Relaxed structures from a DFT study of the reaction O-AlMe2* + MeNH2 → O-AlMe(NHMe)* + CH4 (co-reactant's ligand exchange; following O-H* + AlMe3 → O-AlMe2* + CH4; the grafted Al is bonded to one O and one OH of the surface) on α-cristobalite SiO2(101) with 4.9 single silanols per nm²

They can include metastable forms, forms that only their symmetry keeps from distorting, and reference structures, such as a clean host or a free molecule. Many lattices were held, and may come from another functional. Learned potentials proposed many of the starting structures, and made any amorphous part.

A slab (1 Al, 3 C, 26 H, 1 N, 64 O and 32 Si atoms), relaxed in r2SCAN+rVV10 with the first 40 atoms held:
127
Lattice="12.8567 0 0 -2.0524 12.6918 0 0 0 25" pbc="T T F"
H 7.08 2.814 6
H 3.353 5.987 6
H -0.375 9.16 6
H 8.755 12.333 6
H 1.73 0.184 6.474
H 10.859 3.357 6.474
H 7.132 6.53 6.474
H 3.405 9.703 6.474
O 5.86 1.102 7.332
O 2.133 4.275 7.332
O 11.262 7.448 7.332
O 7.535 10.621 7.332
Si 6.589 2.542 7.355
Si 2.862 5.715 7.355
Si -0.866 8.888 7.355
Si 8.264 12.061 7.355
Si 2.254 0.295 7.843
O 9.267 0.518 7.774
Si 11.383 3.467 7.843
O 5.539 3.691 7.774
Si 7.656 6.64 7.843
O 1.812 6.864 7.774
Si 3.929 9.813 7.843
O 10.941 10.037 7.774
O 0 2.816 7.898
O 9.129 5.989 7.898
O 5.402 9.162 7.898
O 1.675 12.335 7.898
Si 5.232 0.017 8.345
O 2.383 1.84 8.29
Si 1.505 3.19 8.345
O 11.512 5.013 8.29
Si 10.634 6.363 8.345
O 7.785 8.186 8.29
Si 6.907 9.536 8.345
O 4.058 11.358 8.29
O 7.806 2.577 8.414
O 4.078 5.75 8.414
O 0.351 8.923 8.414
O 9.481 12.096 8.414
Si 10.772 11.235 8.837
Si 9.11 1.72 8.854
O 10.409 2.679 8.865
Si 5.379 4.893 8.855
O 6.682 5.848 8.866
Si 1.651 8.068 8.855
O 2.957 9.019 8.865
O -0.778 12.188 8.871
O 5.26 0.639 9.837
O 1.509 3.823 9.831
O 10.677 7.012 9.82
O 6.934 10.18 9.823
O 10.49 10.608 10.297
O 8.964 1.146 10.359
O 5.195 4.327 10.359
O 1.456 7.514 10.359
O 9.232 5.323 11.208
Si 4.619 0.382 11.299
O 0.126 2.158 11.32
Si 0.885 3.59 11.296
Si 10.008 6.742 11.255
O 5.527 8.512 11.269
Si 6.294 9.938 11.281
O 1.761 11.675 11.267
O 3.616 1.608 11.641
O 8.977 7.935 11.599
O 5.28 11.139 11.635
O -0.138 4.784 11.66
Si 11.079 10.785 11.783
Si 9.442 1.36 11.895
Si 5.693 4.531 11.89
Si 1.956 7.732 11.888
O -0.317 10.129 11.886
O 7.17 3.921 12.114
O 3.425 7.097 12.091
O 10.909 0.734 12.173
O -1.641 12.348 12.165
O 9.564 2.928 12.267
O 5.801 6.094 12.284
O 2.068 9.283 12.31
O 5.783 0.39 12.423
Si 12.474 1.047 12.385
O 2.072 3.622 12.393
Si 8.715 4.296 12.358
O 11.158 6.762 12.391
Si 4.962 7.473 12.384
O 7.484 9.958 12.383
Si 1.161 10.633 12.367
Si 8.774 9.061 12.743
O 8.376 0.607 12.839
Si 3.386 2.749 12.764
Si -0.356 5.948 12.772
O 0.92 6.927 12.839
O 10.078 10.034 12.831
Si 5.082 12.264 12.794
O 4.664 3.735 12.852
O 8.93 5.011 13.812
O 1.129 11.319 13.797
O -0.075 1.537 13.914
O 5.101 8.147 13.859
H 0.838 1.825 14.084
O 2.981 2.087 14.197
H 9.816 4.922 14.192
O -0.706 5.318 14.233
H 5.995 8.24 14.212
O 8.468 8.359 14.179
H 8.726 7.433 14.273
H 4.543 10.735 14.323
O 4.987 11.588 14.259
H 3.477 1.328 14.528
H 11.01 10.748 14.649
H 0.007 4.958 14.767
H -1.565 12.332 14.854
H -0.056 8.516 15.259
N -1.402 11.416 15.282
Al 0.565 11.021 15.437
H 1.616 8.699 15.746
C 0.611 9.112 15.898
H 9.68 11.576 16.466
H 2.294 12.638 16.458
H 2.752 0.684 16.576
C 10.745 11.368 16.584
C 1.235 12.42 16.649
H 0.341 8.889 16.936
H 10.873 10.377 17.02
H -1.671 12.105 17.255
H 1.178 12.125 17.703

A slab (1 Al, 3 C, 26 H, 1 N, 64 O and 32 Si atoms), relaxed in r2SCAN+rVV10 with the first 40 atoms held:
127
Lattice="12.8567 0 0 -2.0524 12.6918 0 0 0 25" pbc="T T F"
H 7.08 2.814 6
H 3.353 5.987 6
H -0.375 9.16 6
H 8.755 12.333 6
H 1.73 0.184 6.474
H 10.859 3.357 6.474
H 7.132 6.53 6.474
H 3.405 9.703 6.474
O 5.86 1.102 7.332
O 2.133 4.275 7.332
O 11.262 7.448 7.332
O 7.535 10.621 7.332
Si 6.589 2.542 7.355
Si 2.862 5.715 7.355
Si -0.866 8.888 7.355
Si 8.264 12.061 7.355
Si 2.254 0.295 7.843
O 9.267 0.518 7.774
Si 11.383 3.467 7.843
O 5.539 3.691 7.774
Si 7.656 6.64 7.843
O 1.812 6.864 7.774
Si 3.929 9.813 7.843
O 10.941 10.037 7.774
O 0 2.816 7.898
O 9.129 5.989 7.898
O 5.402 9.162 7.898
O 1.675 12.335 7.898
Si 5.232 0.017 8.345
O 2.383 1.84 8.29
Si 1.505 3.19 8.345
O 11.512 5.013 8.29
Si 10.634 6.363 8.345
O 7.785 8.186 8.29
Si 6.907 9.536 8.345
O 4.058 11.358 8.29
O 7.806 2.577 8.414
O 4.078 5.75 8.414
O 0.351 8.923 8.414
O 9.481 12.096 8.414
Si 10.779 11.24 8.85
Si 9.11 1.721 8.853
O 10.408 2.68 8.865
Si 5.375 4.89 8.864
O 6.681 5.845 8.864
Si 1.65 8.063 8.851
O 2.953 9.02 8.866
O -0.772 12.19 8.866
O 5.227 0.63 9.845
O 1.512 3.877 9.793
O 10.662 7.006 9.823
O 6.952 10.17 9.823
O 1.447 7.476 10.342
O 10.551 10.682 10.35
O 8.955 1.153 10.359
O 5.178 4.336 10.371
O 0.129 2.161 11.212
Si 0.865 3.614 11.237
O 9.162 5.353 11.213
O 5.455 8.511 11.215
Si 6.253 9.922 11.247
Si 4.574 0.438 11.315
Si 9.968 6.759 11.25
O 1.71 11.722 11.326
O 5.244 11.146 11.544
O -0.211 4.781 11.57
O 8.957 7.977 11.57
O 3.597 1.669 11.658
Si 9.41 1.386 11.898
Si 5.618 4.535 11.922
Si 1.905 7.695 11.879
Si 11.039 10.866 11.88
O 3.381 7.096 12.134
O -0.357 10.223 12.089
O 10.894 0.82 12.196
O 7.104 3.939 12.163
O 2.02 9.259 12.249
O 9.486 2.954 12.276
O 2.034 3.702 12.327
O 5.756 6.11 12.294
O -1.686 12.424 12.305
O 5.766 0.402 12.426
Si 12.459 1.16 12.378
Si 8.648 4.329 12.369
O 11.11 6.765 12.397
Si 4.923 7.487 12.365
O 7.395 9.935 12.397
Si 1.181 10.632 12.402
Si -0.417 5.898 12.725
Si 8.723 9.076 12.737
Si 5.055 12.241 12.724
O 8.356 0.578 12.823
Si 3.282 2.77 12.841
O 0.848 6.904 12.82
O 9.984 10.089 12.84
O 4.588 3.764 12.891
O -0.076 1.87 13.82
O 8.897 5.048 13.82
O 5.134 8.228 13.812
H 0.88 2.074 13.947
O 1.366 11.205 13.882
H 9.814 5.014 14.131
O -0.75 5.164 14.146
O 8.405 8.32 14.146
H 4.915 10.488 14.097
O 4.906 11.455 14.146
O 2.836 2.114 14.204
H 8.677 7.395 14.212
H 6.039 8.195 14.155
H -0.394 4.274 14.263
H 2.198 1.016 14.954
H 4.2 1.024 15.147
H -0.96 12.455 15.107
H 5.816 1.387 15.445
Al 1.362 11.738 15.48
H 3.467 12.39 15.451
N 1.885 0.184 15.592
C 5.062 0.655 15.744
H 4.906 0.729 16.82
H 0.566 1.364 16.761
C 1.445 0.732 16.894
H 2.655 10.068 16.895
C 1.72 10.625 17.016
H 0.924 9.883 17.145
H 2.249 1.342 17.308
H -0.841 12.621 17.595
H 1.794 11.184 17.954

A slab (1 Al, 3 C, 26 H, 1 N, 64 O and 32 Si atoms), relaxed in r2SCAN+rVV10 with the first 40 atoms held:
127
Lattice="12.8567 0 0 -2.0524 12.6918 0 0 0 25" pbc="T T F"
H 7.08 2.814 6
H 3.353 5.987 6
H -0.375 9.16 6
H 8.755 12.333 6
H 1.73 0.184 6.474
H 10.859 3.357 6.474
H 7.132 6.53 6.474
H 3.405 9.703 6.474
O 5.86 1.102 7.332
O 2.133 4.275 7.332
O 11.262 7.448 7.332
O 7.535 10.621 7.332
Si 6.589 2.542 7.355
Si 2.862 5.715 7.355
Si -0.866 8.888 7.355
Si 8.264 12.061 7.355
Si 2.254 0.295 7.843
O 9.267 0.518 7.774
Si 11.383 3.467 7.843
O 5.539 3.691 7.774
Si 7.656 6.64 7.843
O 1.812 6.864 7.774
Si 3.929 9.813 7.843
O 10.941 10.037 7.774
O 0 2.816 7.898
O 9.129 5.989 7.898
O 5.402 9.162 7.898
O 1.675 12.335 7.898
Si 5.232 0.017 8.345
O 2.383 1.84 8.29
Si 1.505 3.19 8.345
O 11.512 5.013 8.29
Si 10.634 6.363 8.345
O 7.785 8.186 8.29
Si 6.907 9.536 8.345
O 4.058 11.358 8.29
O 7.806 2.577 8.414
O 4.078 5.75 8.414
O 0.351 8.923 8.414
O 9.481 12.096 8.414
Si 10.778 11.24 8.849
Si 9.111 1.721 8.854
O 10.408 2.681 8.865
Si 5.375 4.89 8.863
O 6.681 5.845 8.864
Si 1.65 8.063 8.85
O 2.953 9.02 8.867
O -0.772 12.189 8.868
O 5.222 0.632 9.845
O 1.512 3.877 9.793
O 10.664 7.007 9.823
O 6.949 10.171 9.824
O 1.449 7.468 10.339
O 10.541 10.682 10.348
O 8.965 1.154 10.363
O 5.181 4.337 10.371
O 0.146 2.156 11.223
Si 0.874 3.613 11.24
O 9.172 5.349 11.215
O 5.46 8.511 11.219
Si 4.579 0.439 11.32
Si 9.974 6.757 11.252
Si 6.257 9.922 11.252
O 1.72 11.72 11.332
O -0.207 4.774 11.575
O 8.961 7.972 11.575
O 5.249 11.143 11.56
O 3.596 1.663 11.676
Si 9.423 1.385 11.902
Si 5.628 4.535 11.921
Si 1.913 7.685 11.874
Si 11.042 10.859 11.874
O 3.388 7.088 12.133
O -0.353 10.21 12.059
O 10.908 0.823 12.204
O 7.113 3.937 12.158
O 2.027 9.251 12.237
O 9.496 2.953 12.282
O 2.05 3.714 12.321
O 5.767 6.109 12.294
O -1.676 12.414 12.307
O 5.778 0.412 12.42
Si 12.476 1.154 12.387
Si 8.655 4.327 12.37
O 11.119 6.765 12.397
Si 4.929 7.484 12.366
O 7.403 9.934 12.397
Si 1.181 10.618 12.389
Si -0.411 5.895 12.727
Si 8.729 9.073 12.74
Si 5.062 12.248 12.731
O 8.37 0.575 12.826
Si 3.291 2.779 12.848
O 0.857 6.897 12.82
O 9.993 10.082 12.842
O 4.6 3.765 12.893
O -0.047 1.85 13.832
O 8.9 5.047 13.821
O 5.136 8.223 13.815
O 1.347 11.174 13.878
H 0.91 2.06 13.958
H 9.817 5.014 14.134
O -0.748 5.167 14.149
H 4.916 10.512 14.12
O 2.831 2.153 14.221
H 8.675 7.392 14.213
H 6.042 8.194 14.157
O 8.41 8.32 14.151
O 4.892 11.478 14.16
H -0.377 4.285 14.277
H 2.355 1.045 14.947
H -0.9 12.567 15.061
H 3.21 12.371 15.29
H 4.439 1.31 15.36
Al 1.275 11.588 15.507
N 1.963 0.207 15.586
C 5.016 0.561 15.912
H 6.015 0.949 16.116
H 0.706 1.51 16.686
H 4.58 0.324 16.889
C 1.504 0.788 16.867
H 0.868 9.506 16.887
H 2.566 9.949 16.946
C 1.551 10.358 16.966
H 2.337 1.312 17.338
H 1.142 0.013 17.545
H 1.4 10.806 17.954

A slab (1 Al, 3 C, 26 H, 1 N, 64 O and 32 Si atoms), relaxed in r2SCAN+rVV10 with the first 40 atoms held:
127
Lattice="12.8567 0 0 -2.0524 12.6918 0 0 0 25" pbc="T T F"
H 7.08 2.814 6
H 3.353 5.987 6
H -0.375 9.16 6
H 8.755 12.333 6
H 1.73 0.184 6.474
H 10.859 3.357 6.474
H 7.132 6.53 6.474
H 3.405 9.703 6.474
O 5.86 1.102 7.332
O 2.133 4.275 7.332
O 11.262 7.448 7.332
O 7.535 10.621 7.332
Si 6.589 2.542 7.355
Si 2.862 5.715 7.355
Si -0.866 8.888 7.355
Si 8.264 12.061 7.355
Si 2.254 0.295 7.843
O 9.267 0.518 7.774
Si 11.383 3.467 7.843
O 5.539 3.691 7.774
Si 7.656 6.64 7.843
O 1.812 6.864 7.774
Si 3.929 9.813 7.843
O 10.941 10.037 7.774
O 0 2.816 7.898
O 9.129 5.989 7.898
O 5.402 9.162 7.898
O 1.675 12.335 7.898
Si 5.232 0.017 8.345
O 2.383 1.84 8.29
Si 1.505 3.19 8.345
O 11.512 5.013 8.29
Si 10.634 6.363 8.345
O 7.785 8.186 8.29
Si 6.907 9.536 8.345
O 4.058 11.358 8.29
O 7.806 2.577 8.414
O 4.078 5.75 8.414
O 0.351 8.923 8.414
O 9.481 12.096 8.414
Si 9.104 1.72 8.849
O 10.41 2.672 8.867
Si 5.38 4.894 8.852
O 6.683 5.849 8.864
Si 1.65 8.064 8.854
O 2.953 9.019 8.866
Si 10.776 11.24 8.85
O -0.772 12.189 8.869
O 5.232 0.627 9.846
O 1.545 3.815 9.83
O 10.677 7.006 9.821
O 6.951 10.176 9.822
O 8.886 1.153 10.344
O 1.45 7.475 10.347
O 10.531 10.685 10.349
O 5.204 4.331 10.355
O 0.132 2.097 11.223
O 9.244 5.298 11.205
O 5.48 8.498 11.203
Si 4.609 0.382 11.32
Si 0.897 3.529 11.274
Si 10.015 6.722 11.258
Si 6.277 9.909 11.257
O 1.759 11.664 11.31
O -0.152 4.715 11.61
O 8.98 7.911 11.603
O 5.263 11.114 11.596
O 3.609 1.595 11.698
Si 9.399 1.34 11.867
Si 5.69 4.546 11.887
Si 1.933 7.666 11.883
Si 11.05 10.825 11.873
O 10.875 0.708 12.031
O -0.339 10.184 12.011
O 7.162 3.926 12.127
O 3.416 7.065 12.101
Si 12.406 1.082 12.348
O 9.536 2.898 12.278
O 5.816 6.112 12.273
O 2.034 9.222 12.285
O -1.683 12.375 12.347
O 5.793 0.378 12.426
O 2.04 3.553 12.41
Si 8.712 4.284 12.361
O 11.173 6.73 12.387
Si 4.952 7.474 12.351
O 7.434 9.899 12.388
Si 1.184 10.595 12.391
Si -0.37 5.853 12.743
O 8.375 0.557 12.835
Si 3.395 2.752 12.823
O 4.641 3.782 12.84
O 0.903 6.846 12.831
Si 8.747 9.03 12.75
O 10.021 10.028 12.842
Si 5.075 12.219 12.769
O 12.559 1.808 13.805
O 8.945 5.001 13.812
O 5.134 8.202 13.803
O 1.301 11.2 13.859
H 9.857 4.965 14.14
O -0.723 5.13 14.164
H 8.685 7.372 14.246
H 6.035 8.195 14.159
O 8.419 8.297 14.168
H 4.829 10.523 14.186
O 4.923 11.484 14.207
H 0.459 1.503 14.335
O 3.258 2.17 14.316
H -0.39 4.23 14.274
H 2.579 1.498 14.576
H -1.17 12.429 14.864
H 2.856 12.644 15.127
N 1.611 0.172 15.431
Al 0.951 11.656 15.456
H 5.468 1.408 15.86
C 4.965 0.471 16.096
H 4.003 0.755 16.535
H 0.169 1.285 16.546
C 1.03 0.629 16.709
H 3.487 12.557 16.792
H 0.607 9.638 16.949
H 2.316 10.042 16.867
C 1.313 10.476 16.943
H 1.775 1.213 17.257
H -1.349 12.501 17.36
H 1.24 10.966 17.919

A slab (1 Al, 3 C, 26 H, 1 N, 64 O and 32 Si atoms), relaxed in r2SCAN+rVV10 with the first 40 atoms held:
127
Lattice="12.8567 0 0 -2.0524 12.6918 0 0 0 25" pbc="T T F"
H 7.08 2.814 6
H 3.353 5.987 6
H -0.375 9.16 6
H 8.755 12.333 6
H 1.73 0.184 6.474
H 10.859 3.357 6.474
H 7.132 6.53 6.474
H 3.405 9.703 6.474
O 5.86 1.102 7.332
O 2.133 4.275 7.332
O 11.262 7.448 7.332
O 7.535 10.621 7.332
Si 6.589 2.542 7.355
Si 2.862 5.715 7.355
Si -0.866 8.888 7.355
Si 8.264 12.061 7.355
Si 2.254 0.295 7.843
O 9.267 0.518 7.774
Si 11.383 3.467 7.843
O 5.539 3.691 7.774
Si 7.656 6.64 7.843
O 1.812 6.864 7.774
Si 3.929 9.813 7.843
O 10.941 10.037 7.774
O 0 2.816 7.898
O 9.129 5.989 7.898
O 5.402 9.162 7.898
O 1.675 12.335 7.898
Si 5.232 0.017 8.345
O 2.383 1.84 8.29
Si 1.505 3.19 8.345
O 11.512 5.013 8.29
Si 10.634 6.363 8.345
O 7.785 8.186 8.29
Si 6.907 9.536 8.345
O 4.058 11.358 8.29
O 7.806 2.577 8.414
O 4.078 5.75 8.414
O 0.351 8.923 8.414
O 9.481 12.096 8.414
Si 9.11 1.723 8.845
O 10.409 2.68 8.864
Si 5.378 4.89 8.853
O 6.679 5.849 8.866
Si 1.65 8.067 8.856
O 2.957 9.017 8.867
Si 10.775 11.237 8.851
O -0.774 12.188 8.867
O 5.272 0.631 9.839
O 1.538 3.838 9.82
O 10.665 7.015 9.819
O 6.902 10.162 9.835
O 8.948 1.143 10.343
O 5.193 4.293 10.344
O 10.516 10.664 10.337
O 1.451 7.51 10.361
O 0.134 2.125 11.223
O 9.177 5.359 11.202
O 1.78 11.627 11.233
Si 4.602 0.355 11.281
Si 0.886 3.56 11.265
Si 9.985 6.762 11.253
O 5.479 8.522 11.318
Si 6.265 9.938 11.299
O 3.582 1.567 11.609
O -0.156 4.746 11.61
O 8.974 7.97 11.599
O 5.266 11.158 11.657
Si 9.453 1.394 11.86
Si 5.671 4.493 11.88
Si 1.914 7.695 11.903
Si 11.067 10.83 11.851
O -0.328 10.172 11.952
O 10.908 0.761 12.136
O 7.154 3.901 12.125
O 3.389 7.077 12.135
O 9.571 2.962 12.216
O 5.768 6.063 12.245
Si 8.695 4.313 12.348
O -1.642 12.389 12.256
O 5.75 0.384 12.431
Si 12.469 1.094 12.368
O 2.053 3.585 12.384
O 11.142 6.745 12.385
Si 4.936 7.436 12.399
O 2.021 9.24 12.361
O 7.449 9.972 12.403
Si 1.17 10.635 12.378
Si 3.359 2.697 12.749
Si -0.397 5.877 12.746
O 8.383 0.649 12.816
O 4.638 3.689 12.831
O 0.875 6.871 12.838
Si 8.756 9.086 12.754
O 10.04 10.063 12.844
Si 5.08 12.32 12.769
O -0.145 1.781 13.828
O 8.924 4.996 13.811
O 1.263 11.361 13.789
O 5.108 8.031 13.907
H 0.77 1.752 14.15
H 9.835 4.964 14.141
O 2.993 1.989 14.168
O -0.759 5.159 14.164
H 6.021 8.152 14.202
O 8.385 8.366 14.168
H 3.357 1.109 14.34
H -0.391 4.281 14.318
H 8.767 7.496 14.336
O 4.956 11.685 14.274
H 2.943 9.012 14.755
H 5.767 11.729 14.787
H -0.091 8.615 14.948
H 3.691 10.412 15.031
N 2.983 9.781 15.423
Al 1.245 10.762 15.455
C -0.118 9.378 15.739
H -1.133 9.795 15.73
H 4.47 0.142 16.486
H 4.404 8.726 16.615
H 2.728 0.271 16.684
H -0.015 8.846 16.692
C 3.458 9.259 16.723
C 1.512 12.253 16.705
H 2.71 8.579 17.133
H 3.583 10.093 17.414
H 1.594 11.926 17.749

A slab (1 Al, 3 C, 26 H, 1 N, 64 O and 32 Si atoms), relaxed in r2SCAN+rVV10 with the first 40 atoms held:
127
Lattice="12.8567 0 0 -2.0524 12.6918 0 0 0 25" pbc="T T F"
H 7.08 2.814 6
H 3.353 5.987 6
H -0.375 9.16 6
H 8.755 12.333 6
H 1.73 0.184 6.474
H 10.859 3.357 6.474
H 7.132 6.53 6.474
H 3.405 9.703 6.474
O 5.86 1.102 7.332
O 2.133 4.275 7.332
O 11.262 7.448 7.332
O 7.535 10.621 7.332
Si 6.589 2.542 7.355
Si 2.862 5.715 7.355
Si -0.866 8.888 7.355
Si 8.264 12.061 7.355
Si 2.254 0.295 7.843
O 9.267 0.518 7.774
Si 11.383 3.467 7.843
O 5.539 3.691 7.774
Si 7.656 6.64 7.843
O 1.812 6.864 7.774
Si 3.929 9.813 7.843
O 10.941 10.037 7.774
O 0 2.816 7.898
O 9.129 5.989 7.898
O 5.402 9.162 7.898
O 1.675 12.335 7.898
Si 5.232 0.017 8.345
O 2.383 1.84 8.29
Si 1.505 3.19 8.345
O 11.512 5.013 8.29
Si 10.634 6.363 8.345
O 7.785 8.186 8.29
Si 6.907 9.536 8.345
O 4.058 11.358 8.29
O 7.806 2.577 8.414
O 4.078 5.75 8.414
O 0.351 8.923 8.414
O 9.481 12.096 8.414
Si 10.774 11.238 8.849
Si 9.107 1.72 8.852
O 10.408 2.677 8.865
Si 5.378 4.891 8.854
O 6.68 5.848 8.866
Si 1.652 8.069 8.86
O 2.958 9.02 8.865
O -0.773 12.186 8.868
O 5.268 0.628 9.84
O 1.524 3.831 9.824
O 10.659 7.006 9.823
O 6.938 10.174 9.823
O 10.499 10.668 10.333
O 8.929 1.149 10.354
O 5.183 4.309 10.35
O 1.476 7.531 10.378
O 0.09 2.141 11.237
O 9.187 5.336 11.217
O 5.455 8.516 11.226
O 1.739 11.659 11.248
Si 4.587 0.374 11.281
Si 0.858 3.569 11.265
Si 9.976 6.751 11.256
Si 6.25 9.929 11.253
O 3.58 1.603 11.586
O -0.169 4.77 11.601
O 8.951 7.954 11.589
O 5.244 11.147 11.576
Si 9.396 1.366 11.89
Si 5.645 4.52 11.89
Si 1.906 7.74 11.929
Si 11.026 10.841 11.853
O -0.368 10.189 11.966
O 7.124 3.93 12.146
O 10.866 0.759 12.157
O 3.387 7.155 12.21
O 9.504 2.932 12.272
O 5.743 6.09 12.257
O -1.687 12.399 12.265
O 5.733 0.386 12.433
Si 12.424 1.106 12.382
O 2.025 3.595 12.385
Si 8.672 4.311 12.371
O 11.13 6.761 12.39
Si 4.95 7.488 12.382
O 1.981 9.288 12.382
O 7.397 9.94 12.397
Si 1.122 10.674 12.392
Si 3.338 2.714 12.74
Si -0.405 5.896 12.746
Si 8.72 9.071 12.74
Si 5.031 12.25 12.746
O 8.332 0.584 12.823
O 4.601 3.724 12.837
O 0.865 6.893 12.84
O 9.99 10.066 12.833
O -0.181 1.793 13.84
O 8.907 5.02 13.823
O 5.266 8.172 13.835
O 1.173 11.429 13.796
O 2.99 1.972 14.146
H 6.197 8.12 14.108
H 3.241 1.04 14.225
H 0.735 1.769 14.158
H 9.816 4.978 14.157
O -0.758 5.168 14.161
O 8.353 8.336 14.151
H 5.266 10.605 14.206
O 4.836 11.471 14.172
H -0.403 4.281 14.302
H 8.742 7.467 14.309
H -0.003 8.53 14.872
H 2.692 8.565 14.974
H -1.376 9.576 15.198
H 3.27 10.881 15.36
C -0.355 9.34 15.522
Al 0.773 10.944 15.453
C 2.916 8.944 15.971
N 2.631 10.401 16.004
H 3.962 8.732 16.196
H 1.473 0.27 16.319
H -0.444 8.922 16.532
H 3.176 0.591 16.593
C 0.369 12.487 16.598
H 2.269 8.438 16.687
H 2.847 10.768 16.927
H 0.248 12.177 17.644

A slab (1 Al, 3 C, 26 H, 1 N, 64 O and 32 Si atoms), relaxed in r2SCAN+rVV10 with the first 40 atoms held:
127
Lattice="12.8567 0 0 -2.0524 12.6918 0 0 0 25" pbc="T T F"
H 7.08 2.814 6
H 3.353 5.987 6
H -0.375 9.16 6
H 8.755 12.333 6
H 1.73 0.184 6.474
H 10.859 3.357 6.474
H 7.132 6.53 6.474
H 3.405 9.703 6.474
O 5.86 1.102 7.332
O 2.133 4.275 7.332
O 11.262 7.448 7.332
O 7.535 10.621 7.332
Si 6.589 2.542 7.355
Si 2.862 5.715 7.355
Si -0.866 8.888 7.355
Si 8.264 12.061 7.355
Si 2.254 0.295 7.843
O 9.267 0.518 7.774
Si 11.383 3.467 7.843
O 5.539 3.691 7.774
Si 7.656 6.64 7.843
O 1.812 6.864 7.774
Si 3.929 9.813 7.843
O 10.941 10.037 7.774
O 0 2.816 7.898
O 9.129 5.989 7.898
O 5.402 9.162 7.898
O 1.675 12.335 7.898
Si 5.232 0.017 8.345
O 2.383 1.84 8.29
Si 1.505 3.19 8.345
O 11.512 5.013 8.29
Si 10.634 6.363 8.345
O 7.785 8.186 8.29
Si 6.907 9.536 8.345
O 4.058 11.358 8.29
O 7.806 2.577 8.414
O 4.078 5.75 8.414
O 0.351 8.923 8.414
O 9.481 12.096 8.414
Si 9.103 1.719 8.85
O 10.409 2.671 8.867
Si 5.38 4.894 8.854
O 6.683 5.849 8.865
Si 1.651 8.068 8.86
O 2.958 9.018 8.864
Si 10.774 11.238 8.851
O -0.774 12.188 8.868
O 5.286 0.635 9.832
O 1.522 3.788 9.845
O 10.668 7.004 9.823
O 6.949 10.182 9.819
O 8.879 1.147 10.343
O 10.511 10.673 10.341
O 5.199 4.34 10.362
O 1.461 7.532 10.375
O 9.245 5.294 11.217
O 5.488 8.493 11.201
Si 6.271 9.911 11.248
O 1.736 11.672 11.217
Si 4.599 0.377 11.267
O 0.067 2.146 11.317
Si 0.885 3.546 11.307
Si 10.001 6.728 11.259
O 3.605 1.616 11.564
O -0.116 4.772 11.636
O 8.953 7.91 11.599
O 5.241 11.107 11.581
Si 9.378 1.327 11.871
Si 5.673 4.546 11.899
Si 1.918 7.75 11.919
Si 11.033 10.823 11.864
O -0.351 10.19 11.981
O 10.843 0.68 12.053
O 7.151 3.946 12.143
O 3.398 7.145 12.156
O 9.511 2.884 12.282
O 5.767 6.109 12.304
O 2.015 9.304 12.348
O -1.702 12.375 12.317
O 5.744 0.366 12.419
Si 12.374 1.066 12.394
O 2.053 3.547 12.425
Si 8.708 4.282 12.372
O 11.156 6.756 12.391
Si 4.949 7.499 12.371
O 7.423 9.92 12.384
Si 1.148 10.68 12.373
Si 8.73 9.037 12.742
Si 5.031 12.215 12.743
O 8.331 0.548 12.829
Si 3.4 2.703 12.751
O 4.631 3.749 12.841
Si -0.371 5.91 12.761
O 10.012 10.019 12.836
O 0.884 6.922 12.851
O 8.952 4.991 13.824
O 5.194 8.249 13.808
O 1.213 11.456 13.766
O 12.54 1.744 13.866
H 3.127 0.954 14.054
H 9.866 4.959 14.147
H 6.104 8.196 14.14
H 4.969 10.477 14.123
O 3.258 1.91 14.16
O -0.737 5.202 14.184
O 8.364 8.31 14.156
O 4.842 11.437 14.171
H 8.695 7.411 14.282
H -0.295 4.369 14.388
H 0.055 1.2 14.57
H 0.028 8.668 15.381
H 3.377 11.574 15.444
H 1.776 8.64 15.482
Al 0.921 11.083 15.468
H -1.431 12.017 15.689
H 1.768 0.659 15.944
H 4.607 1.082 15.94
C 0.885 9.163 15.855
N 2.69 11.685 16.202
C -0.475 12.292 16.16
C 4.863 0.377 16.73
H 0.809 8.939 16.926
H 2.976 11.025 16.922
H 5.879 0.578 17.077
H -0.644 12.216 17.241
H 4.161 0.511 17.552
